First-principles data

Formula  Case  Theory  Remark  Core-level Hf 4f7/2 binding energy (from the vacuum level of the adsorbate-free surface, calibrated to one measured line) [eV]
aminated monoclinic HfO2(001) slab with 3.8 NH2 and 3.8 OH per nm², both in bridge sites  surface Hf atom (bonded to 5 O and N, and to F of the adsorbate; 1.2 Å below the adsorbate-free surface's top heavy atom) beside intact adsorbed MoF6, coverage 0.95 per nm²  PBEsol ΔSCF on r2SCAN+rVV10 geometries  its lab check passed, but had no case like this; the surface is metastable, as it has a lower form; its calibration, in a metal, may not carry over; at best metastable, as a reacted form is lower; less sure for a transition metal in a compound  20.29